First-principles data

At the GGA-PBEsol level, a neutral vacancy on the P sublattice (site 6 of 8) in ordered In0.375Al0.625P (space group #160) (48-atom cell, from the pure elements) shows a formation energy of 4.1 eV.
At the WC level, a neutral Cu interstitial in Ag2CuNiO4 (space group #10) (32-atom cell, from the pure elements) (remark: doubtful: it includes the strain energy of another functional's geometry) shows a formation energy of 0.6 eV.
According to SCAN, a neutral vacancy on the Ga sublattice in BaGa (space group #194) (24-atom cell, Ba-rich) (remark: doubtful: it includes the strain energy of another functional's geometry) has a formation energy of 0.1 eV.
At the r2SCAN+rVV10 level, a neutral W-on-Ti antisite in Ti2WMoS8 (space group Imm2) (24-atom cell, from the pure elements) (remark: doubtful: it includes the strain energy of another functional's geometry) shows a formation energy of 2.0 eV.
According to MACE-MPA-0 (machine-learned potential), neutral antisite Ga on the P sublattice in As5Ga7P2 (space group #119) (28-atom cell, from the pure elements) has a formation energy of 1.4 eV.
At the DFT-LDA level, a neutral Cd-on-Te antisite in wurtzite CdTe (space group P63mc) (36-atom cell, Te-rich) (remark: doubtful: it includes the strain energy of another functional's geometry) shows a formation energy of 3.7 eV.
According to r²SCAN, a neutral vacancy on the Ga sublattice (site 4 of 7) in ordered In0.125Ga0.875As0.375Sb0.625 (space group #6) (32-atom cell, from the pure elements) has a formation energy of 2.2 eV.
At the optB88-vdW level, a neutral Mo interstitial in Hf5MoSi4 (space group P4/m) (30-atom cell, from the pure elements) (remark: doubtful: it includes the strain energy of another functional's geometry) shows a formation energy of 4.4 eV.
At the vdW-DF2 level, a neutral vacancy on the In sublattice in InMg2Nb (space group #123) (32-atom cell, from the pure elements) shows a formation energy of 1.8 eV.
According to mBEEF, a neutral vacancy on the Bi sublattice (site 1 of 2) in Bi2CaO6Zr (space group #146) (30-atom cell, from the pure elements) (remark: doubtful: it includes the strain energy of another functional's geometry) has a formation energy of 4.4 eV.
At the GGA-PBEsol level, a neutral vacancy on the N sublattice in GaN2SnZr4 (space group #187) (32-atom cell, from the pure elements) (remark: doubtful) shows a formation energy of 4.6 eV.
According to PET-OMat-S (machine-learned potential), a neutral vacancy on the Ga sublattice (next to 1 N) in As2Ga3N (space group #20) (24-atom cell, from the pure elements) has a formation energy of 2.4 eV.